1. a free-standing (110) film of 6 cation layers cut from tetragonal (P42/nmc) ZrO2, indexed on a 3.6 × 3.6 × 5.2 Å cell, with 2 × (O replaced by 2 F) on each face per 26 Å² cell: HSE06 on r²SCAN+rVV10 geometries (remark: this method missed its lab check; it may have no barrier to the lower form; only metastable; the k-mesh can miss a band edge) ionization energy (IE) from the bulk VBM to the higher of the two faces' vacuum levels 9.08 eV, bulk-referenced ionization potential on the side with the lower vacuum level 8.95 eV